r2SCAN run on calcium silicide (Ca8Si11) in Imm2 finished: reflectance (450 nm) = 42 %, reflectance (550 nm) = 37 %, reflectance (633 nm) = 35 %, reflectance (650 nm) = 35 %
r2SCAN run on Cu2Au2Sn intermetallic in P4/mbm finished: reflectance (450 nm) = 63 %, reflectance (550 nm) = 71 %, reflectance (633 nm) = 75 %, reflectance (650 nm) = 76 %
r2SCAN run on Ca2PdGa3 intermetallic in Cm finished: reflectance (450 nm) = 57 %, reflectance (550 nm) = 57 %, reflectance (633 nm) = 56 %, reflectance (650 nm) = 57 %
r2SCAN+rVV10 run on ScTe in P-6m2 finished: reflectance (450 nm) = 36 %, reflectance (550 nm) = 36 %, reflectance (633 nm) = 33 %, reflectance (650 nm) = 32 %
r2SCAN run on NiRu2Al3 intermetallic in Cmmm finished: reflectance (450 nm) = 47 %, reflectance (550 nm) = 44 %, reflectance (633 nm) = 50 %, reflectance (650 nm) = 51 %
r2SCAN run on V11CrB8 in P2/m finished: reflectance (450 nm) = 52 %, reflectance (550 nm) = 52 %, reflectance (633 nm) = 55 %, reflectance (650 nm) = 55 %
r2SCAN run on yttrium aluminum silicide (Y3AlSi3) in Cmcm finished: reflectance (450 nm) = 46 %, reflectance (550 nm) = 46 %, reflectance (633 nm) = 50 %, reflectance (650 nm) = 51 %
r2SCAN run on dysprosium ruthenium boride (Dy2RuB6) in Pbam finished: reflectance (450 nm) = 45 %, reflectance (550 nm) = 48 %, reflectance (633 nm) = 47 %, reflectance (650 nm) = 47 %
r2SCAN run on Y3Mg3AuAl2 intermetallic in P-62m finished: reflectance (450 nm) = 53 %, reflectance (550 nm) = 65 %, reflectance (633 nm) = 63 %, reflectance (650 nm) = 63 %
r2SCAN run on Sc2WRuC3 in Cm finished: reflectance (450 nm) = 40 %, reflectance (550 nm) = 47 %, reflectance (633 nm) = 51 %, reflectance (650 nm) = 51 %
r2SCAN run on Ti4Mo2Al3 intermetallic in C2/m finished: reflectance (450 nm) = 51 %, reflectance (550 nm) = 54 %, reflectance (633 nm) = 57 %, reflectance (650 nm) = 58 %
r2SCAN run on LaAu intermetallic in Cmcm finished: reflectance (450 nm) = 44 %, reflectance (550 nm) = 61 %, reflectance (633 nm) = 65 %, reflectance (650 nm) = 65 %
r2SCAN+rVV10 run on strontium scandium antimonide (SrScSb) in P4/nmm finished: reflectance (450 nm) = 30 %, reflectance (550 nm) = 29 %, reflectance (633 nm) = 25 %, reflectance (650 nm) = 26 %
r2SCAN run on barium gold indium antimonide (Ba2Au4In3Sb) in P-4m2 finished: reflectance (450 nm) = 55 %, reflectance (550 nm) = 62 %, reflectance (633 nm) = 64 %, reflectance (650 nm) = 64 %
r2SCAN run on YAgZnAl intermetallic in F-43m finished: reflectance (450 nm) = 55 %, reflectance (550 nm) = 61 %, reflectance (633 nm) = 64 %, reflectance (650 nm) = 63 %
r2SCAN+U run on tetragonal spinel copper manganite finished: reflectance (450 nm) = 10 %, reflectance (550 nm) = 29 %, reflectance (633 nm) = 47 %, reflectance (650 nm) = 47 %
r2SCAN run on Sc6RuGa5 intermetallic in Cmmm finished: reflectance (450 nm) = 53 %, reflectance (550 nm) = 54 %, reflectance (633 nm) = 57 %, reflectance (650 nm) = 58 %
r2SCAN run on cerium ruthenium silicide (CeRu2Si2) in I4/mmm finished: reflectance (450 nm) = 45 %, reflectance (550 nm) = 52 %, reflectance (633 nm) = 48 %, reflectance (650 nm) = 48 %
r2SCAN run on LaAu2InSn in P4/nmm finished: reflectance (450 nm) = 51 %, reflectance (550 nm) = 51 %, reflectance (633 nm) = 54 %, reflectance (650 nm) = 53 %
r2SCAN run on barium gold aluminum silicide (BaAu4Al8Si) in I4/mmm finished: reflectance (450 nm) = 43 %, reflectance (550 nm) = 38 %, reflectance (633 nm) = 40 %, reflectance (650 nm) = 41 %
r2SCAN run on NbS in P-6m2 finished: reflectance (450 nm) = 47 %, reflectance (550 nm) = 41 %, reflectance (633 nm) = 31 %, reflectance (650 nm) = 29 %
r2SCAN run on yttrium platinum phosphide (YPtP) in P-6m2 finished: reflectance (450 nm) = 36 %, reflectance (550 nm) = 39 %, reflectance (633 nm) = 46 %, reflectance (650 nm) = 46 %
r2SCAN run on magnesium zinc germanide (Mg2Zn3Ge) in R-3m finished: reflectance (450 nm) = 71 %, reflectance (550 nm) = 75 %, reflectance (633 nm) = 76 %, reflectance (650 nm) = 76 %
r2SCAN run on CoSi in P21/c finished: reflectance (450 nm) = 44 %, reflectance (550 nm) = 47 %, reflectance (633 nm) = 48 %, reflectance (650 nm) = 48 %
r2SCAN run on VRuIrGa in F-43m finished: reflectance (450 nm) = 53 %, reflectance (550 nm) = 57 %, reflectance (633 nm) = 56 %, reflectance (650 nm) = 56 %
r2SCAN run on MgAg2Ga in P4/mmm finished: reflectance (450 nm) = 69 %, reflectance (550 nm) = 68 %, reflectance (633 nm) = 68 %, reflectance (650 nm) = 69 %
r2SCAN run on barium platinum aluminum germanide (BaPtAl4Ge2) in R-3m finished: reflectance (450 nm) = 44 %, reflectance (550 nm) = 48 %, reflectance (633 nm) = 46 %, reflectance (650 nm) = 44 %
r2SCAN run on Sc3Sb2O2 in C2/m finished: reflectance (450 nm) = 42 %, reflectance (550 nm) = 39 %, reflectance (633 nm) = 40 %, reflectance (650 nm) = 40 %
r2SCAN run on Sr2Ca6Pd in Fm-3m finished: reflectance (450 nm) = 59 %, reflectance (550 nm) = 72 %, reflectance (633 nm) = 73 %, reflectance (650 nm) = 73 %
r2SCAN run on barium palladium arsenide (Ba2Pd8As) in Amm2 finished: reflectance (450 nm) = 50 %, reflectance (550 nm) = 54 %, reflectance (633 nm) = 53 %, reflectance (650 nm) = 54 %
r2SCAN+rVV10 run on BiGeTe3 in C2/m finished: reflectance (450 nm) = 65 %, reflectance (550 nm) = 67 %, reflectance (633 nm) = 66 %, reflectance (650 nm) = 65 %
r2SCAN run on La3PdZn intermetallic in C2/m finished: reflectance (450 nm) = 58 %, reflectance (550 nm) = 64 %, reflectance (633 nm) = 63 %, reflectance (650 nm) = 64 %